DFT results

| compound | space group | system | method | result |
|---|---|---|---|---|
| CsGeBiCl6 | P312 | on the lattice of CsGeBiBr6 | DFT (r2SCAN) | computed smallest direct gap 3.336 eV |
| C₁₄H₆Mn₂O₆ | P1̄, No. 2 | at 6 GPa | LDA+U | computed smallest direct gap 2.841 eV |
| LiHg₂GaTe₄ | I4̄, No. 82 | - | hybrid DFT (HSE06) | computed smallest direct gap 1.212 eV |
| CsAlAsH | P3m1, No. 156 | +0.8% biaxial strain in the (0001) plane | evGW@r²SCAN | computed smallest direct gap 3.451 eV |
| C₆Al₂Cl₁₀N₂S₄ | P1̄, No. 2 | at 1.5 GPa | HISS | computed smallest direct gap 1.687 eV |
| MgLa2SnO6 | R-3 | - | LAK | computed smallest direct gap 5.356 eV |
| B₄BiAsSb₂ | Amm2, No. 38 | +1.6% biaxial strain in the (001) plane, other dimensions held | GW (G₀W₀@HSE06) | computed smallest direct gap 1.024 eV; median energy of the optical transitions 5.214 eV |
| cesium fluorosilicate | Fm3̄m, No. 225 | - | DFT-PBEsol | computed smallest direct gap 7.201 eV |